| Formula | Case | Theory | Remark | Result |
|---|---|---|---|---|
| Ca and Hf co-doped wurtzite AlN (8.33% and 8.33% of cation sites, respectively) | (0001) film at -1% biaxial strain, one quasi-random Al40Ca4Hf4N48 cell, uniform polarization reversal through the layered hexagonal structure | r2SCAN+rVV10 | not checked against measurements | barrier height for polarization switching 436.6 meV per formula unit; relative energy of the reversed state (initial state = 0, dopants not redistributed) 17.5 meV per formula unit; half of the polarisation reversal 2P_s along the c-axis 128.0 μC/cm² |
| polar orthorhombic (Pca21) Hf0.5Zr0.5O2 with Y on 12.5% of the cation sites and F on 6.25% of the anion sites | stress-free, one quasi-random Hf14Zr14Y4O60F4 cell, uniform polarization reversal with oxygen crossing the cation planes, through Pbcm | HSE06 on r2SCAN+rVV10 geometries | not checked against measurements | barrier height for polarization switching 169.9 meV per formula unit |
| Pca2₁ Hf0.5Zr0.5O2 with 6.25% Sn on the cation sites | (111) film at 0% biaxial strain, one quasi-random Hf15Zr15Sn2O64 cell, lowest unconstrained path found for polarization reversal in 32 formula units | r2SCAN | not checked against measurements | barrier height for polarization switching 54.4 meV per formula unit |
| polar o-HfO2 co-doped on the cation sublattice with Mg (6.25%) and Nb (12.5%) | stress-free, one quasi-random Hf26Nb4Mg2O64 cell, uniform polarization reversal through the tetragonal structure | r2SCAN | not checked against measurements; the tetragonal structure is distorted | barrier height for polarization switching 57.3 meV per formula unit; relative energy of the reversed state (initial state = 0, dopants not redistributed) -8.8 meV per formula unit; half of the polarisation reversal 2P_s along the c-axis 50.6 μC/cm² |
| polar orthorhombic (Pca21) HfO2 with Y on 6.25% of the cation sites and compensating vacancies on 1.56% of the O sites | (111) film at +1% biaxial strain, one quasi-random Hf30Y2O63 cell, uniform polarization reversal with oxygen crossing the cation planes, through Pbcm | LDA | not checked against measurements | barrier height for polarization switching 169.3 meV per formula unit; relative energy of the reversed state (initial state = 0, dopants not redistributed) -0.2 meV per formula unit; half of the polarisation reversal 2P_s along the c-axis 68.1 μC/cm² |
| polar orthorhombic (Pca21) HfO2 with Lu on 6.25% of the cation sites and compensating vacancies on 1.56% of the O sites | (111) film at +2% biaxial strain, one quasi-random Hf30Lu2O63 cell, uniform polarization reversal with the polar and spacer layers swapping roles | HSE06 on r2SCAN+rVV10 geometries | not checked against measurements; may be too low, as this method's own top may lie elsewhere; another path to the same state is lower | barrier height for polarization switching 42.2 meV per formula unit |
| polar o-ZrO2 co-doped on the cation sublattice with Sc (12.5%) and Mo (6.25%) | stress-free, one quasi-random Zr26Sc4Mo2O64 cell, uniform polarization reversal with oxygen crossing the cation planes, through Pbcm | LDA | not checked against measurements | barrier height for polarization switching 137.2 meV per formula unit; relative energy of the reversed state (initial state = 0, dopants not redistributed) -0.9 meV per formula unit; half of the polarisation reversal 2P_s along the c-axis 69.8 μC/cm² |
| polar orthorhombic (Pca21) ZrO2 with Nd on 6.25% of the cation sites and compensating vacancies on 1.56% of the O sites | (111) film at -2% biaxial strain, one quasi-random Zr30Nd2O63 cell, uniform polarization reversal with oxygen crossing the cation planes, through Pbcm | r2SCAN | not checked against measurements | barrier height for polarization switching 126.8 meV per formula unit; relative energy of the reversed state (initial state = 0, dopants not redistributed) 11.9 meV per formula unit; half of the polarisation reversal 2P_s along the c-axis 66.4 μC/cm² |
| polar o-phase ZrO2 (Pca21, No. 29) with S at an anion-site fraction of 3.12% | stress-free, Zr32O62S2 cell, uniform polarization reversal through the tetragonal structure | PBEsol | not checked against measurements; the tetragonal structure is distorted | barrier height for polarization switching 77.2 meV per formula unit; relative energy of the reversed state (initial state = 0, dopants not redistributed) 0.0 meV per formula unit; half of the polarisation reversal 2P_s along the c-axis 60.8 μC/cm² |
| polar orthorhombic (Pca21) HfO2 with Gd on 6.25% of the cation sites and F on 3.12% of the anion sites | stress-free, one quasi-random Hf30Gd2O62F2 cell, uniform polarization reversal with oxygen crossing the cation planes, through Pbcm | LDA | not checked against measurements | barrier height for polarization switching 163.1 meV per formula unit; relative energy of the reversed state (initial state = 0, dopants not redistributed) 6.7 meV per formula unit; half of the polarisation reversal 2P_s along the c-axis 66.5 μC/cm² |
| Hf-doped wurtzite Al0.75Sc0.25N with Hf on 6.25% of cation sites and charge-compensating vacancies on 2.08% of cation sites | (0001) film at 0% biaxial strain, one quasi-random Al32Sc12Hf3N48 cell, lowest unconstrained path found for polarization reversal in 48 formula units | PBEsol | not checked against measurements | barrier height for polarization switching 52.5 meV per formula unit |
| Mg and Si co-doped wurtzite GaN (16.7% and 16.7% of cation sites, respectively) | (0001) film at 0% biaxial strain, one quasi-random Ga32Mg8Si8N48 cell, lowest unconstrained path found for polarization reversal in 48 formula units | r2SCAN+rVV10 | not checked against measurements | barrier height for polarization switching 101.2 meV per formula unit |